Compound & Space group & Case & Method & Remark & Result & experiment \\
\hline
Mn$_{2}$FeGaN & C2/m, monoclinic & - & r2SCAN meta-GGA & - & density 6.93 g/cm³; energy above competing phases 52 meV/atom; cohesive energy 4.08 eV/atom; states at Fermi level 0.34 per eV per atom & - \\
Li$_{7}$N$_{2}$F & P$\bar{3}$m1, trigonal & start: r²SCAN & G0W0@r2SCAN & - & least direct gap by G0W0 from r2SCAN 4.05 eV; excess of the least direct gap over the band gap by G0W0 from r2SCAN 0.69 eV & - \\
Ca$_{2}$WC$_{2}$ & Pnma, orthorhombic & - & r2SCAN meta-GGA & - & formation energy 0.05 eV/atom & - \\
NaTe$_{4}$ & P$\bar{1}$, triclinic & - & r2SCAN+rVV10 & the crystal is unstable & energy given off on taking up O2 4.53 eV per molecule & - \\
Cs$_{2}$AgCrI$_{6}$ & Fm$\bar{3}$m, cubic & - & r2SCAN+rVV10 & - & magnetisation 0.00 T & - \\
Rb$_{2}$Pt$_{3}$Se$_{4}$ & Fmmm, orthorhombic & - & r2SCAN+rVV10 & - & magnetic moment 0.00 μB/atom & - \\
SrCd$_{2}$Ge$_{2}$ & I4/mmm, tetragonal & - & DFT (PBE) & - & formation energy -0.31 eV/atom & - \\
BiB$_{2}$AsO$_{6}$ & P2$_{1}$, monoclinic & - & HSE06 hybrid DFT & - & volume 23.9 Å³/atom & - \\
3R-tungsten(IV) sulfide & R3m, rhombohedral & - & r2SCAN+D4 & - & formation energy -0.92 eV/atom & WS2 (C7, P63/mmc): formation enthalpy = -259.4 kJ/mol (298.15 K) \\
CsScSe2 & P63/mmc & - & r2SCANh & - & magnetic moment 0.00 μB/atom & - \\
O3-lithium iron dioxide & - & - & r2SCAN+U & - & density 4.30 g/cm³; energy above competing phases 27 meV/atom & LiFeO2 (cubic, Fm-3m): density = 4.368 g/cm³ (single crystal) \\
Cs2CeI6 & P4/mnc & - & DFT (PBE) & - & formation energy -1.40 eV/atom & - \\
Pa$_{2}$Mo$_{3}$Si$_{4}$ & P2$_{1}$/c, monoclinic & - & r2SCAN meta-GGA & - & theoretical band gap 0.00 eV & - \\
HfO(OH)Cl & P3m1, trigonal & - & r2SCAN meta-GGA & - & density 6.30 g/cm³; energy above competing phases 156 meV/atom; cohesive energy 5.55 eV/atom & - \\
Gd$_{2}$Hf$_{4}$O$_{11}$ & C222, orthorhombic & - & r2SCAN meta-GGA & - & volume 12.4 Å³/atom & - \\
Ba$_{2}$Bi$_{2}$O$_{5}$ & P2$_{1}$/m, monoclinic & - & DFT (PBE) & - & formation energy -1.94 eV/atom & - \\